Simulation summary

r²SCAN+rVV10 predicts that the reaction O-H* + RuCpEt(CO)2 → O-RuEt(CO)2* + CpH (RuCpEt(CO)2 = dicarbonyl(cyclopentadienyl)(ethyl)ruthenium) on a-SiO2 with an OH site density of 4.1 sites/nm² (surface cell area 1.45 nm²) (remark: one patch of a glass that a learned potential made; the reference surface relaxed to a lower form; the slab has a lower form) has a Bader charge on the reacting O atom in the transition state of -1.52 e, a Bader charge on the reacting H atom in the transition state of 0.27 e and a Bader charge on the reacting Ru atom in the transition state of 0.87 e.

r²SCAN+rVV10 gives the reaction [C5H6O2]H* + Hf(NEtMe)4 → [C5H6O2]Hf(NEtMe)3* + HNEtMe (Hf(NEtMe)4 = tetrakis(ethylmethylamido)hafnium) at a full inhibitor layer of acetylacetone (enol) (bound by Hacac → C5H7O2* + ½ H2; 2.5 per nm²), less one molecule per cell, on bare Ru(0001) surface (surface cell area 1.57 nm²) a Bader charge on the reacting O atom in the transition state of -1.18 e, a Bader charge on the reacting H atom in the transition state of 0.59 e, a Bader charge on the reacting Hf atom in the transition state of 2.39 e and a Bader charge on the reacting N atom in the transition state of -1.26 e.

r²SCAN+rVV10 gives the reaction O-[C8H11O2Si]* + Hf(NMe2)4 → O-Hf(NMe2)3* + [C8H11O2Si]NMe2* (Hf(NMe2)4 = tetrakis(dimethylamido)hafnium) at a full inhibitor layer of trimethoxy(phenyl)silane (bound by SiPh(OMe)3 + H* → SiC8H11O2* + CH4O; 2.5 per nm²), less one molecule per cell, on a-HfO2 with an OH site density of 6.7 sites/nm² (surface cell area 1.19 nm²) (remark: an unconfirmed saddle; one patch of a glass that a learned potential made; the reference layer relaxed to a lower form) a Bader charge on the reacting O atom in the transition state of -1.53 e, a Bader charge on the reacting Si atom in the transition state of 3.22 e, a Bader charge on the reacting Hf atom in the transition state of 2.44 e and a Bader charge on the reacting N atom in the transition state of -1.25 e.

r²SCAN+rVV10 predicts that the reaction Ru(tmm)(CO)3 → Ru(tmm)(CO)2* + CO (Ru(tmm)(CO)3 = tricarbonyl(trimethylenemethane)ruthenium) at a full inhibitor layer of (dimethylamino)trimethylsilane (bound by SiMe3(NMe2) + H* → SiC3H9* + C2H7N; 3.4 per nm²) on amorphous TiO2 with 4.1 OH per nm² (1.46 nm² cell) (remark: an unconfirmed saddle; one patch of a glass that a learned potential made) has a Bader charge on the reacting O atom in the transition state of -1.17 e.

r²SCAN+rVV10 predicts that the reaction OH* → O* + H* (ligand's decomposition on a metal; following H2O → OH* + H) on bare Rh(111) (0.99 nm² cell) (remark: r2SCAN+rVV10's magnetism here may be an artefact) has a Bader charge on the reacting O atom in the transition state of -0.85 e and a Bader charge on the reacting H atom in the transition state of 0.23 e.

r²SCAN+rVV10 predicts that the reaction O-H* + HfCl4 → O-HfCl3* + HCl at a full inhibitor layer of acetylacetone (enol) (bound by Hacac + OH* → C5H7O2* + H2O; 3.6 per nm²) on a-Al2O3 with an OH site density of 7.2 sites/nm² (surface cell area 1.11 nm²) (remark: one patch of a glass that a learned potential made; the slab has a lower form) has a Bader charge on the reacting O atom in the transition state of -1.54 e, a Bader charge on the reacting H atom in the transition state of 0.40 e, a Bader charge on the reacting Hf atom in the transition state of 2.52 e and a Bader charge on the reacting Cl atom in the transition state of -0.40 e.

r²SCAN+rVV10 predicts that the reaction O-H* + Ru(cymene)(chd) → O-Ru(chd)(cymene·H)* (Ru(cymene)(chd) = (1,3-cyclohexadiene)(p-cymene)ruthenium) on Cu2O(100) with 5.6 bridging OH per nm² (a model of copper's native oxide) (1.43 nm² cell) has a Bader charge on the reacting O atom in the transition state of -1.11 e, a Bader charge on the reacting H atom in the transition state of 0.34 e, a Bader charge on the reacting Ru atom in the transition state of 0.77 e and a Bader charge on the reacting C atom in the transition state of -0.14 e.

r²SCAN+rVV10 predicts that the reaction [C4H10O3P]H* + MoO2Cl2 → [C4H10O3P]MoO2Cl* + HCl at a full inhibitor layer of butylphosphonic acid (bound by BuPO3H2 + OH* → PC4H10O3* + H2O; 4.5 per nm²) on hydroxylated monoclinic ZrO2(-111), with 4.5 bridging OH per nm² (1.33 nm² cell) (remark: an unconfirmed saddle; the reference layer relaxed to a lower form) has a Bader charge on the reacting O atom in the transition state of -1.36 e, a Bader charge on the reacting H atom in the transition state of 0.50 e, a Bader charge on the reacting Mo atom in the transition state of 2.55 e and a Bader charge on the reacting Cl atom in the transition state of -0.52 e.

r²SCAN+rVV10 predicts that the etch step *Al + *OH + HF(g) → *Al-F + H2O(g) (HF turning OH into H2O) on AlN(10-10) with each topmost Al capped by one OH and each topmost N by one H (cell area 0.93 nm²) (remark: the surface is metastable, as it has a lower form; charges from the smooth valence density) has a Bader charge on the reacting O in the TS of -1.46 e, a Bader charge on the reacting F in the TS of -0.83 e and a Bader charge on the reacting H in the TS of 0.70 e.

r²SCAN+rVV10 predicts that the reaction O-[C4H12NSi]* + HfCl4 → O-HfCl3* + [C4H12NSi]Cl at a full inhibitor layer of bis(dimethylamino)dimethylsilane (bound by SiMe2(NMe2)2 + H* → SiC4H12N* + C2H7N; 2.0 per nm²) on β-Si3N4(0001) with surface group densities of 6.0 nm⁻² (OH) and 6.0 nm⁻² (NH) (surface cell area 1.50 nm²) (remark: the slab has a lower form) has a Bader charge on the reacting O atom in the transition state of -1.56 e, a Bader charge on the reacting Si atom in the transition state of 2.96 e, a Bader charge on the reacting Hf atom in the transition state of 2.51 e and a Bader charge on the reacting Cl atom in the transition state of -0.73 e.